Computed values

With rev-vdW-DF2, we obtain for the reaction 1/2 CoSi(s) + SiH2I2(g) → 1/2 CoSi2(s) + 1/2 SiI4(g) + H2(g) (remark: not checked against measurements) a reaction energy from total electronic energies of -0.20 eV, a thermodynamic driving force as ΔG of reaction at 200 °C, each gas at 1 bar of -0.38 eV, a thermodynamic driving force as ΔG of reaction at 300 °C, each gas at 1 bar of -0.41 eV and a thermodynamic driving force as ΔG of reaction at 400 °C, each gas at 1 bar of -0.44 eV. Calculations on an O vacancy near the interface of HfO2 on SiO2 on Si(001) (1.1 Å into the amorphous HfO2 from interface 2, the first interface of SiO2 with HfO2, total charge +1, reaction: H in the O vacancy → the vacancy + H on a nearby anion) with r2SCAN + harmonic transition-state theory (remark: one path at one site in one model; the products have a lower arrangement; only H's modes are counted, with one too many at the saddle; no tunnelling; not checked against measurements) yield a kH/kD for the reverse reaction at 125 °C of 1.8 and a kH/kD for the reverse reaction at 400 °C of 1.4. With r2SCAN on HSE06 geometries, we obtain for Tc on Ga's site in InGaZnO4 in P2/m (Ga and Zn ordered in rows, charge +3, spin 1/2, about Cs symmetry, nucleus: Ga with 5 O at 1.84 to 2.09 Å, 3.44 Å from the atom with the most spin, mean of 2 alike) (remark: the isotropic part lacks core polarization; in a test radical the isotropic part was over 25% off the all-electron value) an isotropic hf interaction constant a of ⁶⁹Ga of 9.72 MHz and a ⁶⁹Ga anisotropic hyperfine parameter b (A∥ = a + 2b) of 0.62 MHz. Calculations on an unsupported 8-cation-layer (011) slab cleaved from ferroelectric o-HfO2 (Pca21) (spontaneous polarization along c, positive termination gains 1 F⁻ and negative termination gains 1 H⁺, both per 37 Å²) with r2SCAN+rVV10 (remark: not checked against measurements; sensitive to the arrangement of H) yield a vacuum level offset ΔE_vac (positive polar face minus negative polar face) of 2.55 eV. Calculations on a neutral F atom interacting with a neutral Tl atom in vacuum (spin-polarized (unrestricted), lowest state found) with scalar-relativistic r2SCAN yield a Nα − Nβ at R = 0.6 Å of 2, a Nα − Nβ at R = 0.7 Å of 2, a Nα − Nβ at R = 0.8 Å of 2, a Nα − Nβ at R = 0.9 Å of 2, a Nα − Nβ at R = 1 Å of 2 and a Nα − Nβ at R = 1.1 Å of 2. Calculations on an In atom (bonded to 5 O at 2.08 to 2.25 Å) in a-InGaZnO (In:Ga:Zn = 4:1:1) (melt-quench model no. 2, without defects) with r2SCAN with semicore states (remark: such values missed their lab check, which had only other elements; a learned potential made the glass; the sign means little, as η is near 1) yield a ¹¹⁵In C_Q of -145 MHz. Calculations on the reaction Al(CH3)2Cl* + ScCl3* → Al(CH3)2Cl2* + ScCl2* on the Al/Sc-terminated Al3Sc(111) surface with RPBE//rev-vdW-DF2 (remark: only an estimate, as no saddle converged) yield an ETS − EIS, with the reactants adsorbed separately as the initial state of 1.01 eV. Calculations on a Zr(Nb) center in ζ-Nb2O5 with hybrid DFT (HSE06) (remark: this charge state isn't settled) yield a d_min(Zr–O), q = +1 of 1.95 Å, a distance of the Zr atom from the lattice site, charge +1 of 0.21 Å, a d_min(Zr–O), q = -1 of 1.93 Å and a distance of the Zr atom from the lattice site, charge -1 of 0.03 Å. With DFT (PBEsol), we obtain for P42/nmc-phase HfO2 whose cation sites are 6.25% Fe and whose O sites are 1.56% vacant, the vacancies compensating the dopant (cell and ions relaxed to zero stress, single Hf30Fe2O63 SQS cell) (remark: not checked against measurements; the tetragonal cell is distorted, and is tetragonal only on average) a computed Eg (counting any defect levels) of 1.19 eV. Calculations on the gas-phase dissociative electron attachment e⁻ + NbEtCl4 → NbEtCl3 + Cl⁻ with r2SCAN-D4//ωB97X-D3(BJ) (remark: not checked against measurements) yield a thermochemical onset at 0 K of -0.20 eV. With ωB97M-V//ωB97X-D3(BJ), we obtain for the gas-phase dissociative ionization e⁻ + VO(OiPr)3 → V(OiPr)3⁺ + O + 2 e⁻ (remark: not checked against measurements) a thermochemical onset at 0 K of 12.29 eV. With ωB97M-V//ωB97X-D3(BJ), we obtain for gaseous Se(SH)2 (name: bis(sulfanyl)selenium) an E(cation//cation) − E(cation//neutral) of -0.78 eV. With transition-state theory on rev-vdW-DF2//r2SCAN+rVV10 (no better than guessing on published processes), we obtain for the initial uptake of bis(ethylcyclopentadienyl)ruthenium after the inhibitor butylphosphonic acid (100 Pa; a layer with a one-molecule gap in each cell wherever it stays, which leaves SiOCH with none) on amorphous WO3 with 4.1 OH per nm² (a model of tungsten's native oxide) versus methylated amorphous SiO2 (a model of SiOCH), with 2.8 Si-CH3 and 1.4 OH per nm² (p_precursor = 10 Pa) (remark: this method missed its lab check on sticking probabilities; first steps on ideal surfaces, not a film's selectivity; one patch of a glass that a learned potential made; the slab may have a lower form; this approach missed its lab check on selectivity; uptake on SiOCH may be too high; uptake on oxidised W is rough) a lg of the uptake rate on surface-oxidised W relative to that on SiOCH, at 250 °C of 12.0 and a lg of the uptake rate on surface-oxidised W relative to that on SiOCH, at 350 °C of 9.5. Calculations on the As(Ga)-N(As) complex in cubic GaAs (charge 0, atom: Ga with 1 N at 1.93 Å and 3 As at 2.46 to 2.53 Å, 1.9 Å from the defect) with PBEsol ΔSCF on r2SCAN geometries (remark: such values missed their lab check, which had only other elements; one k-point can split like atoms by about 0.3 eV) yield a Ga 2p core-level shift (CLS) referenced to the ideal bulk crystal of -0.09 eV. Calculations on an O atom (in C2H7O3Si; bonded to C and Si; one of 2 alike) of the adsorbed product of the step O-Si(nPr)(OMe)2* + H2O → O-Si(OH)(OMe)2* + C3H8 (earlier: Si(nPr)(OMe)3 binds at O-H and loses OMe as MeOH) on (101)-oriented α-cristobalite SiO2 with a single-silanol surface concentration of 4.9 × 10¹⁴ cm⁻² (coverage = 0.61/nm2) with HSE06 ΔSCF on r2SCAN+rVV10 geometries (remark: not checked against measurements; the product may have lower forms) yield a core-level O 1s binding-energy shift (relative to O bonded to C and Si in gaseous Si(nPr)(OMe)3) of 0.39 eV. Calculations on the gas-phase dissociative ionization e⁻ + Ni(MeCp)F → NiF⁺ + MeCp + 2 e⁻ with ωB97M-V//ωB97X-D3(BJ) (remark: not checked against measurements) yield a thermochemical onset at 0 K of 12.71 eV.